## one Cd atom on free-standing monolayer 1T-PtSe2 with one Pt vacancy
rev-vdW-DF2 on r2SCAN+rVV10 geometries results
remark: the same calculation in r2SCAN+rVV10 missed its lab check; may not be converged
energy relative to the free atom (at the transition state for passing through): 0.13 eV
energy relative to an adatom on the pristine sheet (at the transition state for passing through): 0.21 eV